First-principles data

crystal, symmetry, system, functional, remark, result, expt.
rhombohedral SbGa3P4, "R3m, rhombohedral", -, PBE+D3(BJ), -, formation energy from the elements -0.15 eV atom⁻¹, -
hexagonal Na6CTe, "P-6m2, hexagonal", -, MACE-MPA-0 (machine-learned potential), -, lowest optical-branch frequency at the BZ center (negative for an imaginary mode) -55.34 1/cm, -
B1 InN, -, in the unit cell of ScN, PBE, -, calculated minimum vertical band gap 1.735 eV, "unstrained InN (wurtzite, P63mc): band gap 0.7 eV (298 K, approximate)"
rhombohedral ordered Mg0.5Zn0.5S0.625Se0.375, "R3m, rhombohedral", -, SevenNet-0 (machine-learned potential), without LO-TO splitting, ω_max(Γ) 340 1/cm, -